Computed values

Formula, Space group, System, Method, Calculated bandgap [eV], expt.
RhNaTe₂, R-3m, -, evGW0@PBEsol, 1.04, -
lanthanum aluminum oxide, Imma, on the lattice of YAlO3, DD-r2SCANH, 6.01, unstrained LaAlO3 (perovskite): band gap = 5.6 eV (d-state bandgap)
ZnPtCoTa, I-4m2, -, DFT-HSE06, 0.00, -
Be2SSe, P-4m2, at 4.5 GPa, DD-r2SCANH, 3.83, -
LaSrMgIn, F-43m, -, DFT-PBEsol, 0.00, -
Mo₂W, P-1, +3% biaxial strain in the (010) plane, HISS, 0.00, -
NiScLiSi, F-43m, -, DD-RSH-CAM, 0.69, -
ZnIn2SnP4, I-42m, -, DFT-r2SCAN, 1.08, -